First-principles data

At the WC level, FeMn2Ni4Pd4Pt (space group P1) shows a density of states within about 0.4 eV of the Fermi level of 0.808 states/eV per atom, a spin polarisation near the Fermi level of -28.10 % and a largest spin moment on one atom of 3.806 μB.
According to r2SCAN-L, the point defect V_Hf^× in Hf2NbS10Zr2 (space group P-3m1) (45-atom cell) (remark: doubtful: the cells may differ in a second way, such as a distortion that only some of them made, so their differences needn't come from the stated change) has a density of states within about 0.4 eV of the Fermi level of 0.135 states/eV per atom.
According to r²SCAN, the point defect V_C^× in C2MoSi (space group P-4m2) (32-atom cell) has a density of states within about 0.4 eV of the Fermi level of 0.574 states/eV per atom.
According to r2SCAN+SOC, Si substituting for Pt in B20 PtAl (space group P213) (12.5% Si) has a density of states within about 0.4 eV of the Fermi level of 0.251 states/eV per atom.
According to r2SCAN+SOC, the point defect Ti_Te^× (next to 3 Hf) in a sheet of Hf2Se2Te4Ti (27-atom cell) has a density of states within about 0.4 eV of the Fermi level of 0.532 states/eV per atom.
At the rVV10 level, Al2As2B5N5 (space group R3m) shows a density of states within about 0.4 eV of the Fermi level of 0.091 states/eV per atom.
According to TM, the point defect Cd_Al (next to 6 Al, 6 Cu and 2 Ni) in Al5Cu2Ir2Ni (space group Amm2) (1 in 20) has a density of states within about 0.4 eV of the Fermi level of 0.277 states/eV per atom.
According to r²SCAN, the point defect V_Pd^× (12-fold site) in HgPd5Se (space group P4/mmm) (28-atom cell) has a density of states within about 0.4 eV of the Fermi level of 0.386 states/eV per atom.